DFT results

An O atom (of a hydroxyl; neighbours Ga at 1.90 Å (which has 4 O), In at 2.29 Å (5 O); H at 0.985 Å; 0.98 Å from the defect) at interstitial H (charge +1; as a hydroxyl; nearest metals Ga at 2.4 Å, Zn at 2.5 Å, In at 2.7 Å, Ga at 2.8 Å and In at 3.1 Å) in amorphous InGaZnO4 was studied in LAK with a full core hole on r²SCAN geometries (remark: such values missed their lab check; a learned potential made the glass), where its O K-edge absorption onset shift relative to the same atom without the defect equals 2.00 eV and its O K-edge absorption centroid shift relative to the same atom without the defect equals 0.92 eV. Within harmonic transition-state theory on RPBE//rev-vdW-DF2, the C2H5* fragmentation step giving CH3* + CH2* on an W(110) slab is found to have a log₁₀ of the forward rate constant kf (s⁻¹) at 200 °C of 2.2, a log₁₀ of the forward rate constant kf (s⁻¹) at 300 °C of 4.3, a log₁₀ of the forward rate constant kf (s⁻¹) at 400 °C of 5.7 and a log₁₀(k_−1/s⁻¹), reverse step, per site with θ = 1 for each reacting adsorbate, T = 300 °C of -1.6. A substitutional O dopant (O_Ge) in alpha-Ge (1×10²⁰ defects per cm³, -1 charge state, spin 1/2, O relaxed to an interstitial-like position next to its vacated site, excluding scattering by free carriers) was studied in HSE06 (partly with r²SCAN force constants) + T-matrix and Boltzmann transport (remark: the same calculation in r2SCAN missed its lab check on dopants that give free carriers; leaves out scattering by the defect's spin or reorientation; from a small supercell, whose images affect the defect strongly; rough, as an atom is too loosely held to be harmonic), where its average rate of phonon scattering by defects at 0.5 THz from bond-stiffness changes alone equals 0.26 ns⁻¹, its average rate of phonon scattering by defects at 1 THz from bond-stiffness changes alone equals 86 ns⁻¹, its average rate of phonon scattering by defects at 1.5 THz from bond-stiffness changes alone equals 70 ns⁻¹, its average rate of phonon scattering by defects at 2 THz from bond-stiffness changes alone equals 120 ns⁻¹, its average rate of phonon scattering by defects at 3 THz from bond-stiffness changes alone equals 92 ns⁻¹ and its average rate of phonon scattering by defects at 4 THz from bond-stiffness changes alone equals 68 ns⁻¹. the aqueous reaction HCl + Si(NH2)3(N(SiH3)2) → SiCl(NH2)3 + SiH3(NHSiH3) (undissociated molecules at 1 mol/L in pure water, no explicit solvent) was studied in LC-ωPBE-D3(BJ)/SMD//B3LYP-D4 (remark: checked against only a few measurements), where its reaction free energy at 25 °C equals -40.6 kJ mol⁻¹.